Computed values

formula; symmetry; case; theory; remark; electron affinity [eV]; measured
tantalum pentoxide; Cmmm; (010) surface, film 19.5 angstroms in thickness; DFT-LDA; -; 5.11; Ta2O5 (phase not stated): electron affinity = 3.3 eV
orthorhombic cesium lead bromide; -; (010) surface, film 9.1 angstroms in thickness; DFT (PBEsol); -; 2.74; -
MoO6W; Pm; free-standing 2D crystal, number of layers: 1; DFT (r2SCAN); doubtful; 7.61; -
half-Heusler PdSbSc; F-43m; (110) surface, film 4.4 angstroms in thickness; WC; -; 3.28; -
Ag2AlAs2GaI2; C2; (100) surface, film 6.1 angstroms in thickness; DFT (PBEsol); -; 3.67; -
MoSe4W; Pmmn; free-standing 2D crystal, number of layers: 1; optB88-vdW; -; 3.84; -
hafnium oxide; Pbca; (001) surface, film 10.2 angstroms in thickness; DFT (PBE); -; 3.59; HfO2 (phase not stated): electron affinity = 2.5 eV
Al6As4PSb; Cm; (010) surface, film 6.1 angstroms in thickness; DFT (PBE); -; 5.03; -
Mo3S4Se2; -; free-standing 2D crystal; DFT (PBE); -; 4.12; -
wurtzite mercury telluride; -; (10-10) surface, film 15.9 angstroms in thickness; DFT (r2SCAN); -; 4.66; HgTe (F-43m): electron affinity = 5.5 eV
Al2PSb; Cm; (010) surface, film 6.2 angstroms in thickness; HSE06@PBE; doubtful: the step to a band edge, which was taken from another method's bands, may not hold here; 4.84; -
CdSeTe2Zn2; P3m1; (11-20) surface, film 4.3 angstroms in thickness; DFT (PBEsol); -; 3.28; -
NaNCO; R3m; (11-20) surface, 5.2 Å film; DFT-LDA; -; 1.78; -
AgBr2Cu; R3m; (11-20) surface, film 6.1 angstroms in thickness; DFT (PBEsol); -; 4.09; -
NbO7ScY2; Cm; (010) surface, film 14.4 angstroms in thickness; DFT (PBE); -; 1.79; -
zircon-type hafnium silicate; -; (110) surface, film 7.0 angstroms in thickness; PBE0@PBE; -; 2.77; -